{"formula": "the reaction SiHCl* → SiH* + Cl* on Si-terminated C49-TiSi2(021) (axes a < c < b)", "xc": "harmonic transition-state theory on optB88-vdW//rev-vdW-DF2", "remark": "the same calculation in rev-vdW-DF2 missed its lab check on barriers", "log10 of the rate constant of the forward reaction in s⁻¹ at 200 °C": 9.7, "log10 of the rate constant of the forward reaction in s⁻¹ at 300 °C": 10.2, "log10 of the rate constant of the forward reaction in s⁻¹ at 400 °C": 10.6, "log10 of the backward rate constant in site⁻¹ s⁻¹ at 300 °C and unit coverages": 5.6}
{"formula": "H2O(ad) + Cl(ad) → HCl(ad) + OH(ad) on PtSi(011) (Si termination, b < a < c)", "xc": "harmonic transition-state theory on r2SCAN+rVV10//rev-vdW-DF2", "remark": "the same calculation in rev-vdW-DF2 missed its lab check on barriers; a lower minimum lies just before the saddle", "base-10 logarithm of the per-site forward rate constant in s⁻¹ at 200 °C and unit coverages": 9.2, "base-10 logarithm of the per-site forward rate constant in s⁻¹ at 300 °C and unit coverages": 9.7, "base-10 logarithm of the per-site forward rate constant in s⁻¹ at 400 °C and unit coverages": 10.1}
{"formula": "the reaction Ru(Me-amd)2(CO)2* + O* → Ru(CH3NC(CH3)NCH2)(Me-amd)(CO)2* + OH* on Ru(10-11)", "case": "Me-amd: N,N'-dimethylacetamidinate", "xc": "harmonic transition-state theory on RPBE//rev-vdW-DF2", "remark": "a lower path, on which other bonds change too, may exist", "base-10 logarithm of the per-site forward rate constant in s⁻¹ at 200 °C and unit coverages": -2.4, "base-10 logarithm of the per-site forward rate constant in s⁻¹ at 300 °C and unit coverages": 0.1, "base-10 logarithm of the per-site forward rate constant in s⁻¹ at 400 °C and unit coverages": 1.9, "log10 of the backward rate constant in site⁻¹ s⁻¹ at 300 °C and unit coverages": 3.6}
{"formula": "reaction Ir(EtCp)(CO)2* → Ir(EtCp)(CO)* + CO* on Ir(111)", "xc": "harmonic transition-state theory on rev-vdW-DF2", "remark": "this method missed its lab check on barriers", "log10 of the rate constant of the forward reaction in s⁻¹ at 200 °C": 10.5, "log10 of the rate constant of the forward reaction in s⁻¹ at 300 °C": 10.9, "log10 of the rate constant of the forward reaction in s⁻¹ at 400 °C": 11.3, "log10 of the backward rate constant in site⁻¹ s⁻¹ at 300 °C and unit coverages": 5.4, "reactive sticking coefficient at 300 °C (log10)": 0.0}
{"formula": "splitting of CH3C(CH2)N* into CH3CN* + CH2* on the mixed nickel/silicon-terminated NiSi(111) surface", "xc": "harmonic transition-state theory on r2SCAN+rVV10//rev-vdW-DF2", "remark": "the same calculation in rev-vdW-DF2 missed its lab check on barriers; the surface itself rearranges", "log10 of the rate constant of the forward reaction in s⁻¹ at 200 °C": -3.7, "log10 of the rate constant of the forward reaction in s⁻¹ at 300 °C": -0.7, "log10 of the rate constant of the forward reaction in s⁻¹ at 400 °C": 1.3, "log10 of the backward rate constant in site⁻¹ s⁻¹ at 300 °C and unit coverages": -1.1}
{"formula": "the reaction iPr-amd* + O* → CH3CH(CH3)NC(CH3)NC(CH3)CH3* + OH* on Cu(111)", "case": "iPr-amd: N,N'-diisopropylacetamidinate", "xc": "harmonic transition-state theory on rev-vdW-DF2", "remark": "this method missed its lab check on barriers", "base-10 logarithm of the per-site forward rate constant in s⁻¹ at 200 °C and unit coverages": 4.9, "base-10 logarithm of the per-site forward rate constant in s⁻¹ at 300 °C and unit coverages": 6.3, "base-10 logarithm of the per-site forward rate constant in s⁻¹ at 400 °C and unit coverages": 7.3, "log10 of the backward rate constant in site⁻¹ s⁻¹ at 300 °C and unit coverages": 6.6}
{"formula": "surface dissociation step AlF2I* + * → AlFI* + F* on Al/Rh-terminated RhAl(110)", "xc": "harmonic transition-state theory on RPBE//rev-vdW-DF2", "remark": "a pose with a barely broken bond is lower", "log10 of the rate constant of the forward reaction in s⁻¹ at 200 °C": 7.3, "log10 of the rate constant of the forward reaction in s⁻¹ at 300 °C": 8.4, "log10 of the rate constant of the forward reaction in s⁻¹ at 400 °C": 9.1, "log10 of the backward rate constant in site⁻¹ s⁻¹ at 300 °C and unit coverages": 10.0}
{"formula": "the reaction CHCHC* → C2H2* + C* on Mo/N-terminated β-Mo2N(001)", "xc": "harmonic transition-state theory on optB88-vdW//rev-vdW-DF2", "remark": "the same calculation in rev-vdW-DF2 missed its lab check on barriers; the surface itself rearranges", "log10 of the rate constant of the forward reaction in s⁻¹ at 200 °C": 5.3, "log10 of the rate constant of the forward reaction in s⁻¹ at 300 °C": 6.6, "log10 of the rate constant of the forward reaction in s⁻¹ at 400 °C": 7.5, "log10 of the backward rate constant in site⁻¹ s⁻¹ at 300 °C and unit coverages": -2.7}
{"formula": "surface reaction CH3N_ads → CH3_ads + N_ads on single-crystal Mo(111)", "xc": "harmonic transition-state theory on optB88-vdW//rev-vdW-DF2", "remark": "the same calculation in rev-vdW-DF2 missed its lab check on barriers", "log10 of the rate constant of the forward reaction in s⁻¹ at 200 °C": 2.5, "log10 of the rate constant of the forward reaction in s⁻¹ at 300 °C": 4.3, "log10 of the rate constant of the forward reaction in s⁻¹ at 400 °C": 5.6, "log10 of the backward rate constant in site⁻¹ s⁻¹ at 300 °C and unit coverages": -1.9}
{"formula": "SiI3(ads) → SiI2(ads) + I(ads) on Ni-terminated δ-Ni2Si(100) (axes b < a < c)", "xc": "harmonic transition-state theory on r2SCAN+rVV10//rev-vdW-DF2", "remark": "the same calculation in rev-vdW-DF2 missed its lab check on barriers; no saddle was found on the path", "log10 of the rate constant of the forward reaction in s⁻¹ at 200 °C": 13.0, "log10 of the rate constant of the forward reaction in s⁻¹ at 300 °C": 13.0, "log10 of the rate constant of the forward reaction in s⁻¹ at 400 °C": 13.1}
{"formula": "the reaction Al(C2H5)(Cp)* → Al(Cp)* + C2H5* on Al-terminated Al3Ti(110)", "xc": "harmonic transition-state theory on r2SCAN+rVV10//rev-vdW-DF2", "remark": "the same calculation in rev-vdW-DF2 missed its lab check on barriers; the saddle has no imaginary mode on a rigid slab", "log10 of the rate constant of the forward reaction in s⁻¹ at 200 °C": 12.0, "log10 of the rate constant of the forward reaction in s⁻¹ at 300 °C": 12.0, "log10 of the rate constant of the forward reaction in s⁻¹ at 400 °C": 12.1, "log10 of the backward rate constant in site⁻¹ s⁻¹ at 300 °C and unit coverages": 10.9}
{"formula": "the reaction AlH3(N(CH3)3)* → AlH2(N(CH3)3)* + H* on Al-terminated γ-TiAl(110)", "xc": "harmonic transition-state theory on rev-vdW-DF2", "remark": "this method missed its lab check on barriers", "log10 of the rate constant of the forward reaction in s⁻¹ at 200 °C": 11.3, "log10 of the rate constant of the forward reaction in s⁻¹ at 300 °C": 11.6, "log10 of the rate constant of the forward reaction in s⁻¹ at 400 °C": 11.8, "log10 of the backward rate constant in site⁻¹ s⁻¹ at 300 °C and unit coverages": 9.4, "reactive sticking coefficient at 300 °C (log10)": 0.0}
{"formula": "splitting of adsorbed CO into adsorbed carbon and adsorbed O on Si-terminated Mo5Si3(110)", "xc": "harmonic transition-state theory on rev-vdW-DF2", "remark": "this method missed its lab check on barriers; the surface itself rearranges; a much lower path may exist", "log10 of the rate constant of the forward reaction in s⁻¹ at 200 °C": -8.4, "log10 of the rate constant of the forward reaction in s⁻¹ at 300 °C": -4.9, "log10 of the rate constant of the forward reaction in s⁻¹ at 400 °C": -2.4, "log10 of the backward rate constant in site⁻¹ s⁻¹ at 300 °C and unit coverages": -5.3, "reactive sticking coefficient at 300 °C (log10)": -6.8}
{"formula": "surface reaction W(CO)5_ads → W(CO)4_ads + CO_ads on tetragonal WSi2(112), Si termination", "xc": "harmonic transition-state theory on RPBE//rev-vdW-DF2", "log10 of the rate constant of the forward reaction in s⁻¹ at 200 °C": 9.6, "log10 of the rate constant of the forward reaction in s⁻¹ at 300 °C": 10.3, "log10 of the rate constant of the forward reaction in s⁻¹ at 400 °C": 10.8, "log10 of the backward rate constant in site⁻¹ s⁻¹ at 300 °C and unit coverages": 7.5}
{"formula": "surface reaction SiBr2N(CH3)2(ad) → N(CH3)2(ad) + SiBr2(ad) on Si-terminated MoSi2(10-11) (hexagonal phase)", "xc": "harmonic transition-state theory on RPBE//rev-vdW-DF2", "remark": "the saddle has no imaginary mode on a rigid slab; the barrier may be too low, as DFT didn't follow the whole path", "log10 of the rate constant of the forward reaction in s⁻¹ at 200 °C": 9.1, "log10 of the rate constant of the forward reaction in s⁻¹ at 300 °C": 9.9, "log10 of the rate constant of the forward reaction in s⁻¹ at 400 °C": 10.4, "log10 of the backward rate constant in site⁻¹ s⁻¹ at 300 °C and unit coverages": 5.6}
{"formula": "reaction Al(CH3)(Cp)* → Al(Cp)* + CH3* on Al/Co-terminated CoAl(110)", "xc": "harmonic transition-state theory on optB88-vdW//rev-vdW-DF2", "remark": "the same calculation in rev-vdW-DF2 missed its lab check on barriers", "log10 of the rate constant of the forward reaction in s⁻¹ at 200 °C": 0.3, "log10 of the rate constant of the forward reaction in s⁻¹ at 300 °C": 2.3, "log10 of the rate constant of the forward reaction in s⁻¹ at 400 °C": 3.7, "log10 of the backward rate constant in site⁻¹ s⁻¹ at 300 °C and unit coverages": 3.3}
{"formula": "the reaction Ta(CH3)4Cl* → Ta(CH3)3Cl* + CH3* on Al-terminated Al3Ta(110)", "xc": "harmonic transition-state theory on optB88-vdW//rev-vdW-DF2", "remark": "the same calculation in rev-vdW-DF2 missed its lab check on barriers; the barrier may be too low, as DFT didn't follow the whole path", "log10 of the rate constant of the forward reaction in s⁻¹ at 200 °C": 12.7, "log10 of the rate constant of the forward reaction in s⁻¹ at 300 °C": 12.7, "log10 of the rate constant of the forward reaction in s⁻¹ at 400 °C": 12.8, "log10 of the backward rate constant in site⁻¹ s⁻¹ at 300 °C and unit coverages": 2.4}
{"formula": "the reaction Hf(N(CH3)2)* → Hf* + N(CH3)2* on Hf/N-terminated HfN(100)", "xc": "harmonic transition-state theory on rev-vdW-DF2", "remark": "this method missed its lab check on barriers; the program warned about an electronic state", "log10 of the rate constant of the forward reaction in s⁻¹ at 200 °C": -0.2, "log10 of the rate constant of the forward reaction in s⁻¹ at 300 °C": 2.1, "log10 of the rate constant of the forward reaction in s⁻¹ at 400 °C": 3.6, "log10 of the backward rate constant in site⁻¹ s⁻¹ at 300 °C and unit coverages": 8.6}
{"formula": "splitting of SiCl3CH2CHCH2* into CH2CHCH2* + SiCl3* on the mixed cobalt/silicon-terminated CoSi2(110) surface", "xc": "harmonic transition-state theory on optB88-vdW//rev-vdW-DF2", "remark": "the same calculation in rev-vdW-DF2 missed its lab check on barriers; only an estimate, as no saddle converged", "log10 of the rate constant of the forward reaction in s⁻¹ at 200 °C": 0.5, "log10 of the rate constant of the forward reaction in s⁻¹ at 300 °C": 2.6, "log10 of the rate constant of the forward reaction in s⁻¹ at 400 °C": 4.1, "log10 of the backward rate constant in site⁻¹ s⁻¹ at 300 °C and unit coverages": 0.0, "reactive sticking coefficient at 300 °C (log10)": -4.2}
{"formula": "reaction Rh(acac)(cod)* + H* → Rh(cod)* + Hacac* on Rh(111)", "case": "Hacac: acetylacetone (enol), acac: acetylacetonate, cod: 1,5-cyclooctadiene", "xc": "harmonic transition-state theory on optB88-vdW//rev-vdW-DF2", "remark": "the same calculation in rev-vdW-DF2 missed its lab check on barriers; the path may rise further; a lower path, on which other bonds change too, may exist; only an estimate, as no saddle converged", "base-10 logarithm of the per-site forward rate constant in s⁻¹ at 200 °C and unit coverages": -1.1, "base-10 logarithm of the per-site forward rate constant in s⁻¹ at 300 °C and unit coverages": 1.7, "base-10 logarithm of the per-site forward rate constant in s⁻¹ at 400 °C and unit coverages": 3.7, "log10 of the backward rate constant in site⁻¹ s⁻¹ at 300 °C and unit coverages": 3.1}
{"formula": "step in which adsorbed H2O and adsorbed Br react to give adsorbed HBr and adsorbed OH on W(110)", "xc": "harmonic transition-state theory on rev-vdW-DF2", "remark": "this method missed its lab check on barriers", "base-10 logarithm of the per-site forward rate constant in s⁻¹ at 200 °C and unit coverages": 0.4, "base-10 logarithm of the per-site forward rate constant in s⁻¹ at 300 °C and unit coverages": 2.5, "base-10 logarithm of the per-site forward rate constant in s⁻¹ at 400 °C and unit coverages": 4.0, "log10 of the backward rate constant in site⁻¹ s⁻¹ at 300 °C and unit coverages": 11.9}
{"formula": "splitting of Al(CH3)3Cl* into Al(CH3)2Cl* + CH3* on the mixed aluminum/iridium-terminated IrAl(110) surface", "xc": "harmonic transition-state theory on rev-vdW-DF2", "remark": "this method missed its lab check on barriers", "log10 of the rate constant of the forward reaction in s⁻¹ at 200 °C": 12.0, "log10 of the rate constant of the forward reaction in s⁻¹ at 300 °C": 12.1, "log10 of the rate constant of the forward reaction in s⁻¹ at 400 °C": 12.2, "log10 of the backward rate constant in site⁻¹ s⁻¹ at 300 °C and unit coverages": 2.4}
{"formula": "Al(C2H5)Cl* dissociation into AlCl* and C2H5* on the Al-terminated θ-CuAl2(001) surface", "xc": "harmonic transition-state theory on rev-vdW-DF2", "remark": "this method missed its lab check on barriers", "log10 of the rate constant of the forward reaction in s⁻¹ at 200 °C": 6.9, "log10 of the rate constant of the forward reaction in s⁻¹ at 300 °C": 8.0, "log10 of the rate constant of the forward reaction in s⁻¹ at 400 °C": 8.7, "log10 of the backward rate constant in site⁻¹ s⁻¹ at 300 °C and unit coverages": 10.0}
{"formula": "reaction Ta((CH3)3CNH)(NH)* → Ta((CH3)3CN)(NH)* + H* on N-terminated ε-TaN(10-11)", "xc": "harmonic transition-state theory on rev-vdW-DF2", "remark": "this method missed its lab check on barriers", "log10 of the rate constant of the forward reaction in s⁻¹ at 200 °C": 6.1, "log10 of the rate constant of the forward reaction in s⁻¹ at 300 °C": 7.3, "log10 of the rate constant of the forward reaction in s⁻¹ at 400 °C": 8.2, "log10 of the backward rate constant in site⁻¹ s⁻¹ at 300 °C and unit coverages": -0.8}